{"formula": "Ni(CO)₂ adsorbed on the Al-terminated Ni₂Al₃(101̄1) surface", "xc": "rev-vdW-DF2", "shortest interfacial Ni–Al bond, adsorbate Ni to surface Al [angstrom]": 2.40, "Ni-C bond length of the adsorbed species [angstrom]": 1.77, "C-O bond length of the adsorbed species [angstrom]": 1.16}
{"formula": "polar Pca2₁ HfO₂ containing La on 6.25% of cation sites together with compensating O-site vacancies on 1.56% of O sites", "case": "(001) film at -3% biaxial strain, one quasi-random Hf30La2O63 cell, uniform polarization reversal with the polar and spacer layers swapping roles", "xc": "GGA-PBEsol", "remark": "the same calculation in r2SCAN+rVV10 missed its lab check; real films switch at far lower fields", "theoretical intrinsic coercivity from the steepest slope of the polarization-reversal path, forward [MV/cm]": 13.3, "intrinsic coercive field for backward switching, from the steepest slope of the energy path [MV/cm]": 7.0}